First-principles data

compound, system, theory, remark, result
butanal adsorbed on amorphous SiO2 with 4.1 F per nm², "coverage 0.69 per nm², intact", r2SCAN+rVV10, "one small patch, and a learned potential made the glass; the surface is metastable, as it has a lower form; at best metastable, as a reacted form is lower in r2SCAN+rVV10", shortest nonbonded distance from C of the adsorbed species to O of the substrate surface 2.78 angstrom
"1,2,4-triazole adsorbed on bare α-MoO3(010)", "coverage 0.77 per nm², intact", r2SCAN+rVV10, -, "shortest nonbonded distance from C of the adsorbed species to O of the substrate surface 3.01 angstrom; maximum change in C–N bond length upon adsorption -0.004 angstrom; maximum change in C–H bond length upon adsorption -0.001 angstrom; largest N-N bond length change, adsorbed minus free molecule 0.001 angstrom"